Relaxed structures from a DFT study of these cases:
- C on Si's site with added H near the interface of SiO2 on the polar faces of 4H-SiC
- C on Si's site near the interface of SiO2 on the polar faces of 4H-SiC

They can include metastable forms and reference structures, such as a clean host or a free molecule. Learned potentials proposed many of the starting structures, and made any amorphous part.

A periodic cell (C92H9O63Si119, charge +3), relaxed in r2SCAN:
283
Lattice="11.0972 0 0 -0.4268 11.089 0 -0.8096 0.6209 25.9901" pbc="T T T"
O 9.65 5.666 0.364
C 4.156 4.676 0.475
C 6.208 6.997 0.517
C 4.977 1.661 0.592
C 3.186 7.628 0.598
C 8.176 9.003 0.555
C 10.849 0.047 0.723
C 1.94 2.352 0.731
C 7.137 3.95 0.694
C 1.099 5.235 0.74
C 0.15 8.22 0.735
C 5.299 9.849 0.745
C 2.323 10.546 0.722
C 7.977 1.026 0.766
C 10.079 2.966 0.783
C 7.465 7.714 0.984
Si 3.679 2.915 1.211
Si 5.838 5.198 1.235
Si 2.844 5.848 1.172
Si 6.626 2.209 1.324
Si 8.846 4.247 1.308
Si -0.122 6.506 1.345
Si 4.867 8.129 1.295
Si 1.9 8.803 1.318
Si 9.958 9.428 1.341
Si 7.001 10.332 1.286
Si 4.036 11.069 1.337
Si 1.481 0.634 1.364
Si 0.685 3.523 1.401
Si 9.674 1.3 1.504
C 7.889 7.321 2.135
C 3.659 2.898 3.131
C 5.798 5.135 3.147
C 2.8 5.832 3.106
C 1.489 0.651 3.233
C 6.63 2.158 3.196
C 8.8 4.37 3.17
C -0.22 6.53 3.192
C 4.92 8.066 3.18
C 1.919 8.789 3.194
C 10.003 9.478 3.225
C 7.057 10.286 3.181
C 4.057 11.037 3.209
C 9.634 1.355 3.319
C 0.661 3.579 3.255
C 7.912 7.32 3.463
Si 3.209 1.175 3.849
Si 5.341 3.391 3.825
Si 2.383 4.114 3.823
Si 4.49 6.34 3.822
Si 1.536 7.053 3.819
Si 3.624 9.304 3.85
Si 6.187 0.433 3.854
Si 0.243 1.871 3.929
Si 8.338 2.611 3.862
Si 10.496 4.813 3.884
Si 7.479 5.493 3.908
Si 6.56 8.61 3.927
Si 0.642 10.014 3.868
Si 8.748 10.726 3.912
Si 9.707 7.787 3.955
C 6.192 0.416 5.734
C 3.205 1.166 5.739
C 8.327 2.632 5.735
C 5.338 3.381 5.716
C 2.37 4.115 5.718
C 10.468 4.839 5.747
C 4.483 6.339 5.714
C 1.506 7.057 5.71
C 3.625 9.295 5.735
C 0.224 1.884 5.785
C 7.47 5.574 5.757
C 9.624 7.796 5.791
C 6.594 8.572 5.777
C 0.637 10.02 5.752
C 8.742 10.739 5.775
Si 1.505 0.659 6.408
Si 9.603 1.387 6.392
Si 6.609 2.138 6.375
Si 3.637 2.884 6.388
Si 0.668 3.615 6.387
Si 8.764 4.343 6.391
Si 5.742 5.101 6.378
Si 2.785 5.833 6.381
Si -0.182 6.556 6.394
Si 7.884 7.322 6.392
Si 4.889 8.061 6.4
Si 1.923 8.787 6.385
Si 10.037 9.533 6.423
Si 7.032 10.285 6.427
Si 4.055 11.02 6.391
C 6.602 2.123 8.247
C 8.752 4.349 8.247
C 5.744 5.106 8.243
C -0.192 6.57 8.25
C 7.88 7.325 8.244
C 1.497 0.661 8.283
C 9.593 1.386 8.252
C 3.634 2.879 8.275
C 0.664 3.62 8.252
C 2.776 5.835 8.269
C 4.897 8.057 8.273
C 1.922 8.786 8.265
C 10.028 9.53 8.286
C 7.03 10.28 8.296
C 4.052 11.014 8.276
Si 9.181 6.106 8.845
Si 7.891 0.917 8.933
Si 4.901 1.645 8.946
Si 1.929 2.392 8.933
Si 10.06 3.098 8.865
Si 7.009 3.851 8.85
Si 4.048 4.601 8.929
Si 1.073 5.335 8.926
Si 6.176 6.825 8.909
Si 3.2 7.557 8.932
Si 0.215 8.294 8.915
Si 8.311 9.044 8.925
Si 5.322 9.779 8.94
Si 2.348 10.514 8.922
Si -0.646 11.262 8.922
C 10.064 3.089 10.716
C 6.996 3.842 10.693
C 9.174 6.113 10.683
C 7.89 0.918 10.832
C 1.92 2.401 10.83
C 4.049 4.602 10.828
C 1.065 5.335 10.825
C 6.177 6.823 10.795
C 3.202 7.559 10.827
C 0.204 8.288 10.794
C 8.305 9.04 10.807
C 5.319 9.777 10.834
C 2.338 10.515 10.801
C -0.657 11.269 10.803
C 4.893 1.643 10.867
Si 8.744 4.347 11.121
Si 1.484 0.667 11.423
Si 5.782 5.085 11.411
Si -0.246 6.554 11.416
Si 7.892 7.293 11.412
Si 1.906 8.792 11.434
Si 10.024 9.537 11.413
Si 9.598 1.421 11.471
Si 6.616 2.157 11.47
Si 3.612 2.892 11.514
Si 0.616 3.614 11.472
Si 2.776 5.835 11.474
Si 4.91 8.052 11.485
Si 7.028 10.276 11.463
Si 4.029 10.991 11.493
C 8.745 4.331 12.842
C 1.484 0.669 13.276
C 5.822 5.071 13.288
C -0.279 6.527 13.312
C 7.907 7.265 13.303
C 1.882 8.788 13.301
C 10.021 9.552 13.277
C 7.022 10.277 13.349
C 9.591 1.447 13.438
C 6.625 2.168 13.398
C 0.573 3.618 13.417
C 2.79 5.849 13.375
C 4.925 8.045 13.424
C 4.02 10.971 13.407
C 3.589 2.909 13.472
Si 7.643 5.431 13.821
Si 8.362 2.872 13.901
Si 10.203 4.786 13.87
Si 4.559 6.288 13.949
Si 1.427 7.064 13.914
Si 9.603 7.81 13.87
Si 0.622 10.037 13.901
Si 8.735 10.775 13.946
Si 6.162 0.423 13.986
Si 3.167 1.136 13.985
Si 0.232 1.867 14.003
Si 5.352 3.402 13.982
Si 6.668 8.521 13.989
Si 3.557 9.207 14.046
Si 2.253 4.183 14.058
C 8.728 4.401 15.166
H 1.262 7.14 15.36
O 9.546 7.951 15.499
O 0.669 10.202 15.547
O 5.987 0.447 15.6
O 2.957 1.014 15.619
O 5.501 3.602 15.615
O 4.787 6.142 15.58
O 6.997 8.567 15.621
O 8.741 10.528 15.578
O 0.433 1.654 15.664
O 1.996 4.456 15.675
O 3.31 8.929 15.659
Si 8.498 9.017 16.149
Si 1.524 0.533 16.239
H 8.71 4.449 16.252
Si 5.174 4.887 16.547
H 10.402 1.762 17.037
Si 2.392 5.105 17.114
O 2.438 6.72 17.109
Si 3.051 8.224 17.112
Si 6.187 0.762 17.158
O 7.401 1.825 17.268
O 3.871 4.535 17.443
O 6.264 5.246 17.683
O 8.769 8.978 17.72
O 4.511 8.186 17.793
O 1.182 11.481 17.85
O 4.866 1.429 17.856
O 9.991 1.551 17.889
O 6.085 10.415 17.859
O 2.04 9.067 18.065
Si 8.586 2.184 18.303
O 1.481 4.563 18.343
O 8.723 3.793 18.507
Si 5.578 9.064 18.601
O 8.961 6.487 18.69
Si 8.376 7.982 18.922
Si 1.432 10.282 18.935
O 6.764 8.047 19.007
Si 4.546 2.225 19.235
Si 5.881 5.027 19.279
O 2.998 2.656 19.417
O 5.516 3.465 19.498
Si 8.698 5.09 19.473
O 8.133 1.459 19.689
Si 1.839 3.737 19.696
O 0.054 9.959 19.721
H 4.818 5.91 19.753
O 4.878 9.559 19.97
O 7.233 5.25 20.148
O 0.502 2.983 20.235
O 2.477 10.624 20.159
O 8.985 8.567 20.296
O 4.912 1.16 20.42
Si 4.015 10.716 20.639
O 9.785 4.877 20.657
Si 10.019 9.674 20.828
O 2.266 4.77 20.923
Si 8.642 1.184 21.17
Si -0.566 3.591 21.295
O 9.195 10.996 21.281
O 9.443 2.482 21.718
O 0.691 6.655 21.977
O 7.293 0.965 22.094
O -0.444 9.04 22.197
O 4.484 10.57 22.229
Si 1.483 5.262 22.253
O 0.309 4.157 22.576
Si 5.515 11.629 22.835
Si -0.038 7.698 22.953
O 2.45 5.562 23.539
O 5.187 1.642 23.707
O 9.709 7.04 23.72
O 1.025 8 24.146
O 3.853 8.175 24.142
O 6.597 8.414 24.095
O 4.102 3.753 24.178
O 5.083 6.033 24.205
O 2.619 1.614 24.346
O 9.777 2.05 24.282
O 8.723 4.547 24.273
O 2.416 10.142 24.311
O 8.722 10.42 24.256
O 6.267 10.975 24.28
O 0.024 11.248 24.288
Si 3.669 5.231 24.547
Si 5.269 7.578 24.639
H 7.055 0.811 24.665
Si 4.064 2.257 24.689
Si 2.401 8.585 24.736
Si 7.331 9.735 24.708
Si 9.589 5.839 24.777
Si 9.674 11.639 24.842
Si 1.518 11.338 24.871
Si 8.831 3.099 25.055
O 7.468 2.037 25.31
O 0.011 5.568 25.306
H 1.029 3.004 25.628
H 6.307 4.532 25.589
H -0.637 8.852 25.631
H 4.449 10.482 25.642

A periodic cell (C92H9O63Si119, charge +3), relaxed in r2SCAN:
283
Lattice="11.0972 0 0 -0.4268 11.089 0 -0.8096 0.6209 25.9901" pbc="T T T"
O 9.668 5.704 0.371
C 4.156 4.673 0.479
C 6.209 7.021 0.506
C 8.194 9.01 0.547
C 4.984 1.681 0.611
C 3.229 7.64 0.557
C 10.851 0.071 0.721
C 7.992 1.072 0.715
C 1.945 2.371 0.737
C 7.145 3.981 0.693
C 1.114 5.258 0.742
C 0.171 8.24 0.722
C 5.309 9.879 0.743
C 2.333 10.572 0.714
C 10.096 3.005 0.789
C 7.471 7.732 0.984
Si 3.683 2.919 1.226
Si 5.841 5.208 1.234
Si 2.856 5.855 1.165
Si 7.027 10.374 1.236
Si 6.644 2.227 1.322
Si 8.857 4.269 1.313
Si -0.11 6.528 1.343
Si 4.894 8.164 1.291
Si 1.911 8.829 1.297
Si 9.964 9.448 1.33
Si 4.049 11.092 1.342
Si 1.478 0.654 1.362
Si 0.691 3.545 1.405
Si 9.673 1.331 1.49
C 7.89 7.342 2.136
C 3.667 2.915 3.139
C 5.805 5.155 3.142
C 2.813 5.854 3.098
C 1.498 0.668 3.231
C 6.64 2.179 3.196
C 8.808 4.393 3.173
C -0.21 6.55 3.189
C 4.932 8.085 3.171
C 1.937 8.803 3.175
C 10.016 9.496 3.217
C 7.071 10.312 3.158
C 4.065 11.055 3.211
C 9.643 1.377 3.312
C 0.672 3.6 3.258
C 7.924 7.341 3.463
Si 6.202 0.451 3.845
Si 5.351 3.406 3.824
Si 2.392 4.131 3.823
Si 4.502 6.361 3.818
Si 1.546 7.07 3.812
Si 3.636 9.323 3.845
Si 3.217 1.19 3.851
Si 0.249 1.889 3.925
Si 8.347 2.629 3.861
Si 10.505 4.832 3.884
Si 7.488 5.513 3.907
Si 6.575 8.64 3.915
Si 0.651 10.031 3.858
Si 8.757 10.747 3.9
Si 9.719 7.808 3.952
C 6.202 0.431 5.728
C 3.213 1.181 5.74
C 8.335 2.647 5.734
C 5.346 3.397 5.715
C 2.378 4.132 5.718
C 10.476 4.855 5.746
C 4.491 6.355 5.709
C 1.515 7.072 5.703
C 3.633 9.309 5.73
C 0.648 10.032 5.744
C 0.232 1.898 5.782
C 7.477 5.591 5.755
C 9.633 7.811 5.788
C 6.602 8.59 5.769
C 8.751 10.754 5.767
Si 1.513 0.672 6.405
Si 9.611 1.401 6.389
Si 6.618 2.152 6.372
Si 3.645 2.898 6.387
Si 0.676 3.629 6.385
Si 8.771 4.358 6.39
Si 5.75 5.115 6.376
Si 2.793 5.848 6.379
Si -0.175 6.571 6.392
Si 7.892 7.339 6.388
Si 4.899 8.077 6.395
Si 1.931 8.801 6.381
Si 10.045 9.548 6.418
Si 7.041 10.301 6.422
Si 4.065 11.034 6.388
C 9.599 1.397 8.249
C 6.608 2.134 8.245
C 8.758 4.36 8.246
C 5.75 5.117 8.241
C -0.185 6.581 8.247
C 7.886 7.337 8.241
C 1.503 0.671 8.281
C 3.64 2.89 8.274
C 0.669 3.631 8.251
C 2.782 5.847 8.267
C 4.904 8.068 8.27
C 1.929 8.797 8.262
C 10.035 9.541 8.282
C 7.037 10.291 8.293
C 4.059 11.024 8.274
Si 7.014 3.861 8.849
Si 9.187 6.116 8.843
Si 7.897 0.927 8.931
Si 4.907 1.655 8.945
Si 1.935 2.402 8.93
Si 10.065 3.108 8.863
Si 4.054 4.611 8.928
Si 1.079 5.346 8.924
Si 6.183 6.835 8.907
Si 3.207 7.568 8.929
Si 0.222 8.305 8.913
Si 8.318 9.055 8.922
Si 5.328 9.79 8.938
Si 2.354 10.524 8.919
Si -0.641 11.273 8.92
C 10.067 3.095 10.715
C 7 3.848 10.692
C 9.178 6.119 10.682
C 7.894 0.924 10.832
C 1.924 2.408 10.828
C 4.053 4.609 10.827
C 1.069 5.341 10.823
C 6.181 6.829 10.793
C 3.207 7.566 10.826
C 0.208 8.295 10.793
C 8.309 9.046 10.806
C 5.324 9.783 10.833
C 2.342 10.522 10.8
C -0.653 11.276 10.802
C 4.897 1.649 10.866
Si 8.747 4.353 11.121
Si 1.488 0.674 11.422
Si 5.785 5.091 11.41
Si -0.241 6.56 11.414
Si 7.896 7.299 11.41
Si 1.91 8.798 11.433
Si 10.028 9.543 11.413
Si 9.601 1.426 11.471
Si 6.62 2.162 11.47
Si 3.616 2.897 11.512
Si 0.62 3.619 11.47
Si 2.779 5.841 11.473
Si 4.914 8.057 11.484
Si 7.032 10.281 11.463
Si 4.033 10.996 11.492
C 8.747 4.333 12.842
C 1.485 0.672 13.276
C 5.824 5.074 13.289
C -0.276 6.529 13.31
C 7.91 7.267 13.301
C 1.885 8.79 13.301
C 10.023 9.555 13.277
C 9.592 1.448 13.441
C 6.627 2.168 13.4
C 0.574 3.619 13.415
C 2.792 5.851 13.374
C 4.927 8.045 13.424
C 7.025 10.278 13.351
C 4.021 10.972 13.408
C 3.591 2.912 13.469
Si 7.646 5.433 13.821
Si 8.364 2.874 13.902
Si 10.205 4.788 13.869
Si 1.429 7.067 13.913
Si 9.606 7.811 13.868
Si 0.625 10.039 13.899
Si 6.162 0.422 13.989
Si 3.168 1.139 13.983
Si 0.232 1.868 14.006
Si 5.353 3.403 13.981
Si 4.561 6.288 13.952
Si 6.669 8.521 13.986
Si 3.56 9.206 14.049
Si 8.736 10.774 13.952
Si 2.253 4.184 14.055
C 8.731 4.402 15.167
H 1.264 7.143 15.359
O 9.548 7.946 15.498
O 0.674 10.203 15.545
O 5.98 0.43 15.604
O 2.955 1.02 15.618
O 5.498 3.597 15.615
O 4.782 6.135 15.585
O 6.994 8.558 15.619
O 8.74 10.517 15.585
O 0.426 1.652 15.668
O 1.987 4.452 15.671
O 3.319 8.914 15.663
Si 1.524 0.535 16.237
Si 8.494 9.004 16.152
H 8.714 4.447 16.253
Si 5.163 4.877 16.55
H 10.367 1.721 17.074
Si 2.38 5.089 17.116
O 2.427 6.705 17.116
Si 3.045 8.207 17.113
Si 6.167 0.73 17.166
O 7.376 1.796 17.288
O 3.857 4.518 17.441
O 6.246 5.228 17.695
O 8.753 8.941 17.726
O 4.494 8.165 17.82
O 1.183 11.476 17.848
O 4.843 1.383 17.871
O 9.957 1.497 17.923
O 6.067 10.383 17.865
O 2.027 9.055 18.053
Si 8.552 2.134 18.339
O 1.466 4.537 18.341
O 8.691 3.744 18.536
Si 5.566 9.042 18.624
O 8.929 6.441 18.698
Si 8.364 7.944 18.929
Si 1.419 10.268 18.924
O 6.753 8.03 19.035
Si 4.518 2.185 19.246
Si 5.849 4.995 19.285
O 2.965 2.61 19.405
O 5.481 3.432 19.495
Si 8.661 5.049 19.491
O 8.081 1.403 19.717
Si 1.807 3.691 19.686
O 0.033 9.947 19.692
H 4.785 5.878 19.759
O 4.874 9.543 20.001
O 0.46 2.948 20.218
O 7.196 5.217 20.162
O 2.456 10.582 20.166
O 9.002 8.513 20.298
O 4.876 1.134 20.446
O 9.744 4.833 20.678
Si 3.99 10.696 20.657
Si 10.018 9.645 20.814
O 2.247 4.702 20.927
Si 8.592 1.116 21.2
Si -0.61 3.532 21.293
O 9.175 10.945 21.278
O 9.404 2.422 21.72
O 0.692 6.592 21.965
O 7.264 0.859 22.135
O -0.389 9.02 22.166
Si 1.452 5.181 22.25
O 4.416 10.509 22.271
O 0.273 4.091 22.571
Si -0.004 7.673 22.918
Si 5.555 11.49 22.983
H 4.176 9.225 23.32
O 2.404 5.447 23.556
O 9.757 7.07 23.727
O 5.193 1.529 23.794
O 4.025 8.474 24.008
O 1.135 7.968 24.063
O 4.229 3.757 24.206
O 4.917 6.142 24.162
O 6.829 8.187 24.158
O 8.699 10.473 24.245
O 6.089 10.553 24.193
O 9.799 2.112 24.298
O 8.725 4.597 24.278
O 2.386 10.194 24.284
O 0.01 11.293 24.29
O 2.626 1.675 24.358
Si 3.633 5.185 24.566
Si 5.398 7.583 24.645
Si 4.107 2.253 24.715
Si 2.401 8.655 24.731
Si 7.346 9.7 24.684
Si 10.072 0.598 24.835
Si 9.6 5.87 24.786
Si 1.5 11.407 24.868
Si 8.81 3.137 25.06
O 7.466 2.151 25.305
O 0.025 5.599 25.309
H 1.031 3.03 25.635
H 6.322 4.538 25.589
H -0.639 8.87 25.616
H 4.476 10.53 25.642

A periodic cell (C92H9O63Si119, charge +3), relaxed in r2SCAN:
283
Lattice="11.0972 0 0 -0.4268 11.089 0 -0.8096 0.6209 25.9901" pbc="T T T"
O 9.673 5.676 0.372
C 4.164 4.675 0.474
C 6.219 6.981 0.516
C 8.195 8.985 0.536
C 4.989 1.665 0.619
C 3.206 7.626 0.599
C 10.861 0.048 0.718
C 8.004 1.048 0.716
C 1.955 2.352 0.736
C 7.154 3.952 0.705
C 1.118 5.238 0.748
C 0.171 8.221 0.731
C 5.314 9.851 0.74
C 2.341 10.545 0.719
C 10.11 2.981 0.793
C 7.483 7.702 0.981
Si 3.686 2.891 1.233
Si 5.857 5.19 1.244
Si 2.849 5.859 1.184
Si 7.031 10.347 1.231
Si 6.654 2.199 1.33
Si 8.872 4.246 1.316
Si -0.106 6.511 1.347
Si 4.884 8.138 1.295
Si 1.914 8.807 1.315
Si 9.966 9.427 1.327
Si 4.053 11.063 1.343
Si 1.488 0.628 1.358
Si 0.701 3.526 1.41
Si 9.684 1.306 1.492
C 7.897 7.325 2.138
C 3.672 2.903 3.139
C 5.809 5.138 3.144
C 2.816 5.835 3.109
C 1.503 0.653 3.229
C 6.646 2.161 3.2
C 8.814 4.376 3.174
C -0.205 6.534 3.193
C 4.937 8.069 3.177
C 1.935 8.792 3.191
C 10.017 9.481 3.217
C 7.075 10.295 3.156
C 4.07 11.039 3.212
C 9.649 1.361 3.313
C 0.678 3.585 3.261
C 7.928 7.326 3.464
Si 6.207 0.433 3.847
Si 5.357 3.389 3.827
Si 2.395 4.117 3.83
Si 4.505 6.348 3.824
Si 1.548 7.058 3.82
Si 3.638 9.308 3.849
Si 3.22 1.173 3.85
Si 0.255 1.873 3.926
Si 8.354 2.612 3.863
Si 10.511 4.818 3.886
Si 7.494 5.499 3.908
Si 6.578 8.625 3.916
Si 0.652 10.018 3.863
Si 8.76 10.731 3.9
Si 9.723 7.795 3.953
C 6.205 0.421 5.729
C 3.216 1.171 5.739
C 8.339 2.637 5.734
C 5.35 3.386 5.716
C 2.382 4.121 5.721
C 10.48 4.845 5.748
C 4.495 6.345 5.712
C 1.518 7.062 5.708
C 3.636 9.299 5.733
C 0.648 10.024 5.748
C 0.236 1.889 5.783
C 7.48 5.581 5.754
C 9.636 7.801 5.789
C 6.606 8.58 5.769
C 8.754 10.745 5.767
Si 1.515 0.664 6.407
Si 9.614 1.391 6.389
Si 6.621 2.142 6.372
Si 3.648 2.889 6.389
Si 0.678 3.619 6.387
Si 8.774 4.349 6.39
Si 5.753 5.106 6.377
Si 2.796 5.839 6.382
Si -0.172 6.562 6.394
Si 7.895 7.33 6.388
Si 4.902 8.068 6.396
Si 1.933 8.793 6.383
Si 10.047 9.539 6.419
Si 7.044 10.292 6.422
Si 4.068 11.025 6.388
C 9.601 1.393 8.248
C 6.61 2.13 8.244
C 8.76 4.356 8.245
C 5.752 5.113 8.241
C -0.184 6.577 8.248
C 7.887 7.333 8.24
C 1.505 0.667 8.281
C 3.642 2.885 8.273
C 0.671 3.627 8.251
C 2.784 5.843 8.267
C 4.906 8.064 8.27
C 1.93 8.793 8.262
C 10.036 9.537 8.282
C 7.039 10.287 8.292
C 4.061 11.02 8.273
Si 7.016 3.858 8.848
Si 9.188 6.113 8.843
Si 7.898 0.923 8.93
Si 4.908 1.652 8.944
Si 1.937 2.399 8.93
Si 10.067 3.105 8.862
Si 4.056 4.608 8.928
Si 1.081 5.343 8.924
Si 6.184 6.832 8.906
Si 3.208 7.565 8.929
Si 0.223 8.301 8.913
Si 8.319 9.051 8.921
Si 5.33 9.787 8.936
Si 2.356 10.521 8.919
Si -0.639 11.269 8.919
C 10.068 3.096 10.713
C 7.001 3.85 10.69
C 9.178 6.121 10.681
C 7.894 0.926 10.829
C 1.925 2.409 10.826
C 4.054 4.61 10.825
C 1.069 5.343 10.821
C 6.182 6.831 10.791
C 3.207 7.568 10.823
C 0.209 8.296 10.792
C 8.31 9.047 10.803
C 5.324 9.786 10.829
C 2.343 10.524 10.798
C -0.652 11.277 10.8
C 4.898 1.651 10.864
Si 8.748 4.355 11.119
Si 1.488 0.676 11.42
Si 5.786 5.094 11.408
Si -0.242 6.562 11.414
Si 7.897 7.301 11.409
Si 1.911 8.8 11.431
Si 10.028 9.545 11.411
Si 9.601 1.428 11.468
Si 6.62 2.166 11.467
Si 3.616 2.9 11.512
Si 0.62 3.622 11.468
Si 2.779 5.844 11.469
Si 4.915 8.062 11.481
Si 7.033 10.283 11.458
Si 4.034 11 11.49
C 8.747 4.34 12.84
C 1.484 0.678 13.272
C 5.823 5.082 13.285
C -0.277 6.536 13.31
C 7.909 7.273 13.301
C 1.885 8.798 13.298
C 10.022 9.56 13.274
C 7.025 10.284 13.344
C 9.591 1.454 13.434
C 6.627 2.179 13.394
C 0.573 3.626 13.41
C 2.791 5.859 13.367
C 4.926 8.056 13.418
C 4.022 10.982 13.405
C 3.59 2.919 13.47
Si 7.645 5.44 13.819
Si 8.364 2.88 13.899
Si 10.205 4.794 13.867
Si 4.558 6.3 13.941
Si 1.429 7.075 13.908
Si 9.604 7.818 13.87
Si 0.623 10.046 13.896
Si 8.736 10.781 13.946
Si 6.166 0.432 13.979
Si 3.166 1.146 13.982
Si 0.23 1.876 13.999
Si 5.353 3.414 13.979
Si 6.668 8.53 13.984
Si 3.559 9.218 14.045
Si 2.252 4.194 14.051
C 8.73 4.407 15.165
H 1.265 7.153 15.354
O 9.543 7.957 15.5
O 0.663 10.211 15.54
O 6.007 0.451 15.591
O 2.945 1.024 15.614
O 5.501 3.624 15.612
O 4.776 6.161 15.572
O 6.991 8.574 15.617
O 8.74 10.531 15.578
O 0.418 1.664 15.659
O 1.982 4.476 15.664
O 3.314 8.943 15.658
Si 8.49 9.02 16.149
Si 1.51 0.546 16.232
H 8.713 4.451 16.251
Si 5.159 4.908 16.539
Si 6.158 0.787 17.15
H 10.363 1.771 17.07
Si 2.373 5.13 17.103
O 2.424 6.743 17.105
Si 3.042 8.246 17.114
O 7.386 1.829 17.294
O 3.851 4.556 17.43
O 6.24 5.283 17.681
O 8.745 8.974 17.724
O 4.827 1.51 17.762
O 4.493 8.201 17.812
O 1.153 11.499 17.84
O 9.967 1.566 17.93
O 6.016 10.45 17.884
O 2.027 9.093 18.056
O 1.448 4.591 18.326
Si 8.552 2.175 18.352
O 8.666 3.788 18.561
Si 5.536 9.096 18.637
O 8.903 6.488 18.718
Si 8.345 7.996 18.939
Si 1.413 10.306 18.93
O 6.736 8.091 19.042
Si 4.496 2.257 19.165
Si 5.826 5.067 19.267
O 2.937 2.653 19.363
O 5.432 3.516 19.477
Si 8.635 5.096 19.509
O 8.098 1.437 19.73
Si 1.789 3.735 19.662
H 4.775 5.969 19.737
O 0.035 9.962 19.708
O 4.83 9.572 20.008
O 2.444 10.671 20.147
O 0.438 3.01 20.208
O 7.162 5.269 20.175
O 4.91 1.184 20.301
O 8.979 8.569 20.307
Si 3.986 10.781 20.632
O 9.712 4.883 20.705
Si 10.017 9.679 20.831
O 2.247 4.742 20.907
Si 8.597 1.151 21.219
Si -0.624 3.58 21.296
O 9.197 10.994 21.298
O 9.401 2.469 21.737
O 0.702 6.642 21.967
O 7.282 0.899 22.161
Si 1.447 5.228 22.222
O -0.419 9.035 22.189
O 4.377 10.699 22.217
O 0.277 4.14 22.566
Si -0.014 7.696 22.945
Si 5.55 11.504 22.979
O 2.43 5.483 23.528
H 5.686 5.482 23.537
O 9.742 7.042 23.723
O 5.28 1.571 23.857
O 5.096 5.995 24.112
O 1.077 7.971 24.123
O 4.181 3.732 24.195
O 3.886 8.067 24.159
O 6.797 8.162 24.155
O 6.079 10.523 24.163
O 8.701 10.452 24.244
O 9.838 2.086 24.301
O 8.727 4.569 24.283
O 2.452 10.121 24.319
O 0.037 11.238 24.297
O 2.662 1.604 24.355
Si 3.556 5.129 24.595
Si 4.119 2.212 24.73
Si 5.351 7.614 24.659
Si 2.432 8.568 24.741
Si 7.335 9.687 24.667
Si 9.611 5.848 24.787
Si 9.671 11.651 24.829
Si 1.539 11.325 24.864
Si 8.842 3.104 25.064
O 7.499 2.124 25.311
O 0.035 5.575 25.312
H 1.04 3.003 25.633
H 6.344 4.481 25.606
H -0.621 8.852 25.626
H 4.472 10.491 25.638
